{"compound": "zinc-blende-type GaN alloyed with Sr and Zr at cation fractions of 16.7% and 16.7%, respectively", "system": "zero external stress, random alloy modelled by one Ga32Sr8Zr8N48 SQS", "method": "r²SCAN+rVV10", "volume per cation site [Å³]": 26.55}
{"compound": "amorphous oxide with a metal composition of In:Ga:Zn = 3:1:2", "system": "Ga atom (bonded to 4 O at 1.82 to 1.88 Å), non-defective cell, melt-quench realization 4", "method": "HSE06 on r²SCAN geometries", "remark": "such values missed their lab check; a learned potential made the glass", "quadrupole coupling C_Q of ⁷¹Ga [MHz]": -13.9}
{"compound": "amorphous In-Ga-Zn oxide (In:Ga:Zn = 3:1:1)", "system": "O atom (neighbours Ga at 1.85 Å (which has 4 O), In at 2.15 Å (6 O), In at 2.18 Å (6 O); 3.21 Å from the defect) at an O vacancy (charge 0; the missing O was bonded to 2 In and 1 Ga; nearest metals Ga at 1.6 Å, In at 1.9 Å, In at 2.6 Å, In at 3.5 Å and In at 3.7 Å)", "method": "LAK ΔSCF on r²SCAN geometries", "remark": "not checked against measurements; a learned potential made the glass; it may ionize in a larger cell", "core-level O 1s binding-energy shift (relative to its element's mean in the defect-free film) [eV]": 0.52}
{"compound": "amorphous InGaZnO4 of low density (4.75 g/cm³)", "system": "Zn atom (bonded to 4 O at 1.95 to 2.00 Å), defect-free, quenched sample 5", "method": "r²SCAN", "remark": "such values missed their lab check; a learned potential made the glass", "quadrupole coupling C_Q of ⁶⁷Zn [MHz]": 18.8, "field-gradient asymmetry η": 0.41}
{"compound": "BaF2(111)", "system": "reaction Ba* + F* + Sn(acac)2(g) → Ba(acac)* + SnF(acac)(g) at a top Ba atom (originally bonded to 7 F), 1.48 nm^2 surface supercell", "method": "RPBE//r²SCAN+rVV10", "remark": "not checked against measurements", "reaction energy of the ligand's uptake [eV]": 0.47}
{"compound": "α-Al2O3", "space_group": "R-3c", "system": "Zn on Al's site, in its lowest form at each charge", "method": "r²SCAN", "remark": "not checked against measurements", "lowest principal value of the elastic dipole (positive if it expands the crystal) (charge -1, Fermi level at the valence band top) [eV]": 2.3, "middle principal value of the elastic dipole (positive if it expands the crystal) (charge -1, Fermi level at the valence band top) [eV]": 12.5, "highest principal value of the elastic dipole (positive if it expands the crystal) (charge -1, Fermi level at the valence band top) [eV]": 12.5}
{"compound": "Si", "system": "substitutional B complexed with substitutional Pt, charge 0, spin 1/2, about C3v symmetry, nucleus: Si with 4 Si at 2.35 to 2.40 Å, 3.64 Å from the atom with the most spin, mean of 3 alike", "method": "HSE06", "remark": "the isotropic part lacks core polarization", "isotropic ²⁹Si hyperfine coupling a [MHz]": -33.5, "axial ²⁹Si hyperfine coupling b (A∥ = a + 2b) [MHz]": -5.91}
{"compound": "gaseous Mn(OH)(CO)3⁻", "system": "anion of: tricarbonyl(hydroxo)manganese", "method": "ωB97M-V//ωB97X-D3(BJ)", "ground-state spin multiplicity": 2}
{"compound": "gaseous Ge(allyl)2", "system": "name: bis(allyl)germanium", "method": "ωB97M-V//ωB97X-D3(BJ)", "C 2p share of the orbital emptied by vertical ionization [%]": 47, "Ge 4p share of the orbital emptied by vertical ionization [%]": 32, "Ge 4s share of the orbital emptied by vertical ionization [%]": 13, "H 1s share of the orbital emptied by vertical ionization [%]": 4, "root-mean-square radius of the orbital emptied by vertical ionization [Å]": 2.2}
{"compound": "zinc-blende ZnS", "space_group": "F-43m", "system": "Sb on S's site, with the pure elements as reservoirs", "method": "HSE06", "remark": "not checked against measurements", "formation energy with Fermi level at valence band top (charge -1) [eV]": 5.31}
{"compound": "the reaction Hdmap* → dmap* + H* on Al-terminated θ-CuAl2(001)", "system": "Hdmap: 1-dimethylamino-2-propanol, dmap: 1-dimethylamino-2-propoxide", "method": "rev-vdW-DF2", "remark": "this method missed its lab check", "activation barrier from the adsorbed reactant [eV]": 0.24, "energy of the transition state relative to the gas-phase reactant [eV]": -1.03}
{"compound": "Cu", "space_group": "Fm-3m, #225", "system": "pair of substitutional tungsten (replacing copper) and interstitial oxygen atoms, supercell, N_sites = 108", "method": "RPBE on rescaled r²SCAN geometries", "remark": "not checked against measurements; only an order of magnitude, with no vibrational entropy", "log10 of the equilibrium pairing constant (the pairs' concentration over the product of the lone atoms', all per host atom, in dilute solution at 100 °C)": 10.6, "log10 of the equilibrium pairing constant (the pairs' concentration over the product of the lone atoms', all per host atom, in dilute solution at 400 °C)": 6.3}
{"compound": "the gas-phase reaction SiH(NMe2)3 + HF → SiHF(NMe2)2 + HNMe2", "method": "ωB97M(2)//PBE0-D3(BJ)", "remark": "not checked against measurements", "reaction enthalpy at 298 K [kJ/mol]": -88.3}
{"compound": "Sc-doped polar orthorhombic ZrO2 (Pca2₁) with Sc on 12.5% of cation sites and charge-compensating vacancies on 3.12% of O sites", "system": "mechanically free, single Zr28Sc4O62 SQS, monodomain, long axis as 1, polarization as 3, sign of P taken from the fluorite reference", "method": "GGA-PBEsol", "remark": "not checked against measurements; functionals disagree widely", "piezoelectric constant d33 [pm/V]": 0.0, "piezoelectric constant d33,f of a clamped film (along c) [pm/V]": -0.16}
{"compound": "α-cristobalite SiO2(101) with 4.9 single silanols per nm²", "system": "O atom (in Cl3H2HfO3Si; bonded to H and Hf; accepting an H bond from O; one of 2 alike) of the adsorbed product of the step Hf-O-H* + SiCl4 → Hf-O-SiCl3* + HCl (earlier: HfCl4 binds at O-H and loses Cl as HCl, then H2O replaces the grafted group's Cl with OH, releasing HCl (three times)), coverage 0.61 per nm²", "method": "PBEsol ΔSCF on r²SCAN+rVV10 geometries", "remark": "its lab check passed, but had no case like this; the product may have lower forms", "core-level O 1s binding energy (from the vacuum level of the adsorbate-free surface, calibrated to one measured line) [eV]": 537.91, "core-level O 1s binding-energy shift (relative to the substrate's own line) [eV]": -0.03}
{"compound": "gaseous MoO2Br", "system": "10 Pa in 100 Pa of N2", "method": "unimolecular rate theory on PBE0-D3(BJ)", "remark": "the same calculation in ωB97M-V missed its lab check on main-group rates", "log10 of an upper bound on the total one-step unimolecular decomposition rate in s⁻¹ (100 °C)": -39.4, "log10 of an upper bound on the total one-step unimolecular decomposition rate in s⁻¹ (200 °C)": -28.5, "log10 of an upper bound on the total one-step unimolecular decomposition rate in s⁻¹ (300 °C)": -21.4, "log10 of an upper bound on the total one-step unimolecular decomposition rate in s⁻¹ (400 °C)": -16.5}